Computed values

orthorhombic C5H3Br2N (Fmm2) | GW (G0W0 from r2SCAN) | calculated lowest direct bandgap: 6.320 eV